First-principles data

KAu(IO3)4 (C2) / HSE06 / calculated minimum direct energy gap 3.78 eV